Computed values

(11-20)-oriented Mg5CaAs4 surface [#164], 4.3 Å film by PBEsol -> specific surface energy 0.8 J/m^2